We ran r²SCAN on V4CrMn5 in P4/mmm and found that its ħω_p is 4.19 eV, its root mean square (RMS) electron velocity on the Fermi surface is 3.96 ×10⁵ m/s, its interconnect figure of merit ρλ is 14.1 ×10⁻¹⁶ Ω m², its smallest principal plasma frequency is 4.08 eV, its highest plasma frequency ω_p in any direction is 4.41 eV and its best-axis ρλ is 13.7 ×10⁻¹⁶ Ω m².
We ran r²SCAN on trigonal CTa2 in P-31m and found that its ħω_p is 3.49 eV, its root mean square (RMS) electron velocity on the Fermi surface is 4.42 ×10⁵ m/s, its interconnect figure of merit ρλ is 19.0 ×10⁻¹⁶ Ω m², its smallest principal plasma frequency is 3.22 eV, its highest plasma frequency ω_p in any direction is 3.97 eV and its best-axis ρλ is 14.7 ×10⁻¹⁶ Ω m².